Computed values

We ran DFT (LDA) on SrCaRuH₆ (space group F4̄3m, #216) and found that its incompressibility is 61 GPa.